HSE run on C12H11N5O (P2_1) finished: calculated smallest valence-to-conduction band separation at the same k-point = 3.40 eV, calculated band gap including spin-orbit coupling = 3.37 eV
r²SCAN run on BaRh(SO4)2 (P-1) finished: calculated smallest valence-to-conduction band separation at the same k-point = 1.89 eV
GW (G0W0 from r2SCAN) run on kotoite-type magnesium orthoborate finished: calculated smallest valence-to-conduction band separation at the same k-point = 9.30 eV, VBM quasiparticle weight Z = 0.81, Z_CBM = 0.87
HSE run on calcium selenite (CaSeO3) (P2_1/c) finished: calculated smallest valence-to-conduction band separation at the same k-point = 5.95 eV, calculated band gap including spin-orbit coupling = 5.66 eV